DFT results

1. gas-phase reaction Sc(iPr-amd)3 + H2O → Sc(OH)(iPr-amd)2 + HiPr-amd, iPr-amd: N,N'-diisopropylacetamidinato: transition-state theory on r2SCAN-D4//ωB97M-V (remark: not checked against measurements; the saddle lies below the separated products; the reactants first form a complex; the barrier from the reactants' complex may be much higher) log10 of the rate per molecule in s⁻¹ under 100 Pa of the co-reactant (200 °C) 3.3, log10 of the rate per molecule in s⁻¹ under 100 Pa of the co-reactant (300 °C) 3.0, log10 of the rate per molecule in s⁻¹ under 100 Pa of the co-reactant (400 °C) 2.7
2. the gas-phase reaction Sb(OiPr)3 + H2O → Sb(OH)(OiPr)2 + iPrOH: transition-state theory on r2SCAN-D4//PBE0-D3(BJ) (remark: not checked against measurements; the barrier from the reactants' complex may be much higher) log10 of the rate per molecule in s⁻¹ under 100 Pa of the co-reactant (200 °C) -0.6, log10 of the rate per molecule in s⁻¹ under 100 Pa of the co-reactant (300 °C) -0.2, log10 of the rate per molecule in s⁻¹ under 100 Pa of the co-reactant (400 °C) 0.1
3. gas-phase reaction Nb(NtBu)(NEt2)3 + HF → Nb(NtBu)F(NEt2)2 + HNEt2: transition-state theory on PBE0-D3(BJ) (remark: not checked against measurements; the reactants first form a complex; the barrier from the reactants' complex may be much higher) log10 of the rate per molecule in s⁻¹ under 100 Pa of the co-reactant (200 °C) 6.2, log10 of the rate per molecule in s⁻¹ under 100 Pa of the co-reactant (300 °C) 5.5, log10 of the rate per molecule in s⁻¹ under 100 Pa of the co-reactant (400 °C) 5.0
4. gas-phase reaction MoO2I2 + H2 → MoO2HI + HI: transition-state theory on r2SCAN-D4//ωB97M-V (remark: not checked against measurements) log10 of the rate per molecule in s⁻¹ under 100 Pa of the co-reactant (200 °C) -11.6, log10 of the rate per molecule in s⁻¹ under 100 Pa of the co-reactant (300 °C) -8.8, log10 of the rate per molecule in s⁻¹ under 100 Pa of the co-reactant (400 °C) -6.8
5. gas-phase reaction B(NEtMe)3 + H2O → B(NEtMe)2(OH) + HNEtMe: transition-state theory on r2SCAN-D4//PBE0-D3(BJ) (remark: not checked against measurements; the barrier from the reactants' complex may be much higher) log10 of the rate per molecule in s⁻¹ under 100 Pa of the co-reactant (200 °C) -7.7, log10 of the rate per molecule in s⁻¹ under 100 Pa of the co-reactant (300 °C) -5.9, log10 of the rate per molecule in s⁻¹ under 100 Pa of the co-reactant (400 °C) -4.7
6. gas-phase reaction Zr(NEtMe)4 + NH3 → Zr(NH2)(NEtMe)3 + HNEtMe: transition-state theory on PBE0-D3(BJ) (remark: not checked against measurements; the barrier from the reactants' complex may be much higher) log10 of the rate per molecule in s⁻¹ under 100 Pa of the co-reactant (200 °C) 0.3, log10 of the rate per molecule in s⁻¹ under 100 Pa of the co-reactant (300 °C) 0.6, log10 of the rate per molecule in s⁻¹ under 100 Pa of the co-reactant (400 °C) 0.8
7. gas-phase reaction FeCp2 + H2O → FeCp(OH) + CpH: transition-state theory on ωB97M-V//PBE0-D3(BJ) (remark: not checked against measurements; unsure, as CCSD(T) disagrees; spin-contaminated; the products need a change of spin; the barrier from the reactants' complex may be much higher) log10 of the rate per molecule in s⁻¹ under 100 Pa of the co-reactant (200 °C) -17.3, log10 of the rate per molecule in s⁻¹ under 100 Pa of the co-reactant (300 °C) -13.5, log10 of the rate per molecule in s⁻¹ under 100 Pa of the co-reactant (400 °C) -10.9
8. gas-phase reaction Ti(OMe)4 + NH3 → Ti(NH2)(OMe)3 + MeOH: transition-state theory on PBE0-D3(BJ) (remark: not checked against measurements; the saddle lies below the separated products; the barrier from the reactants' complex may be much higher) log10 of the rate per molecule in s⁻¹ under 100 Pa of the co-reactant (200 °C) -3.6, log10 of the rate per molecule in s⁻¹ under 100 Pa of the co-reactant (300 °C) -2.5, log10 of the rate per molecule in s⁻¹ under 100 Pa of the co-reactant (400 °C) -1.7
9. gas-phase reaction Sn(iPr)(NMe2)3 + NH3 → Sn(NH2)(NMe2)3 + C3H8: transition-state theory on ωB97M(2)//PBE0-D3(BJ) (remark: not checked against measurements; the barrier from the reactants' complex may be much higher) log10 of the rate per molecule in s⁻¹ under 100 Pa of the co-reactant (200 °C) -17.0, log10 of the rate per molecule in s⁻¹ under 100 Pa of the co-reactant (300 °C) -13.5, log10 of the rate per molecule in s⁻¹ under 100 Pa of the co-reactant (400 °C) -11.1
10. gas-phase reaction PdCp2 + H2O → PdCp(OH) + CpH: transition-state theory on ωB97M(2)//PBE0-D3(BJ) (remark: not checked against measurements; the saddle lies below the separated products; a ground state's spin is unsure; the barrier from the reactants' complex may be much higher) log10 of the rate per molecule in s⁻¹ under 100 Pa of the co-reactant (200 °C) -11.2, log10 of the rate per molecule in s⁻¹ under 100 Pa of the co-reactant (300 °C) -8.7, log10 of the rate per molecule in s⁻¹ under 100 Pa of the co-reactant (400 °C) -6.9
11. gas-phase reaction InH3 + H2O → InH2(OH) + H2: transition-state theory on CCSD(T)//PBE0-D3(BJ) (remark: not checked against measurements; the barrier from the reactants' complex may be much higher) log10 of the rate per molecule in s⁻¹ under 100 Pa of the co-reactant (200 °C) -2.3, log10 of the rate per molecule in s⁻¹ under 100 Pa of the co-reactant (300 °C) -1.3, log10 of the rate per molecule in s⁻¹ under 100 Pa of the co-reactant (400 °C) -0.5
12. gas-phase reaction HfCp(NMe2)3 + NH3 → Hf(NH2)(NMe2)3 + CpH: transition-state theory on PBE0-D3(BJ) (remark: not checked against measurements; the barrier from the reactants' complex may be much higher) log10 of the rate per molecule in s⁻¹ under 100 Pa of the co-reactant (200 °C) -9.8, log10 of the rate per molecule in s⁻¹ under 100 Pa of the co-reactant (300 °C) -7.7, log10 of the rate per molecule in s⁻¹ under 100 Pa of the co-reactant (400 °C) -6.2
13. the gas-phase reaction SnMe4 + H2O → SnMe3(OH) + CH4: transition-state theory on PBE0-D3(BJ) (remark: not checked against measurements; the barrier from the reactants' complex may be much higher) log10 of the rate per molecule in s⁻¹ under 100 Pa of the co-reactant (200 °C) -11.5, log10 of the rate per molecule in s⁻¹ under 100 Pa of the co-reactant (300 °C) -8.8, log10 of the rate per molecule in s⁻¹ under 100 Pa of the co-reactant (400 °C) -6.9
14. the gas-phase reaction MoEt6 + H2O → MoEt5(OH) + C2H6: transition-state theory on CCSD(T)//PBE0-D3(BJ) (remark: not checked against measurements; the barrier from the reactants' complex may be much higher) log10 of the rate per molecule in s⁻¹ under 100 Pa of the co-reactant (200 °C) -6.3, log10 of the rate per molecule in s⁻¹ under 100 Pa of the co-reactant (300 °C) -4.7, log10 of the rate per molecule in s⁻¹ under 100 Pa of the co-reactant (400 °C) -3.7
15. gas-phase reaction Y(EtCp)3 + NH3 → Y(EtCp)2(NH2) + EtCpH: transition-state theory on r2SCAN-D4//PBE0-D3(BJ) (remark: not checked against measurements; the saddle lies below the separated products; the barrier from the reactants' complex may be much higher) log10 of the rate per molecule in s⁻¹ under 100 Pa of the co-reactant (200 °C) -2.6, log10 of the rate per molecule in s⁻¹ under 100 Pa of the co-reactant (300 °C) -1.7, log10 of the rate per molecule in s⁻¹ under 100 Pa of the co-reactant (400 °C) -1.2
16. gas-phase reaction Ti(NEt2)4 + HF → TiF(NEt2)3 + HNEt2: transition-state theory on ωB97M-V//PBE0-D3(BJ) (remark: not checked against measurements; the reactants first form a complex; the barrier from the reactants' complex may be much higher) log10 of the rate per molecule in s⁻¹ under 100 Pa of the co-reactant (200 °C) 5.8, log10 of the rate per molecule in s⁻¹ under 100 Pa of the co-reactant (300 °C) 5.1, log10 of the rate per molecule in s⁻¹ under 100 Pa of the co-reactant (400 °C) 4.6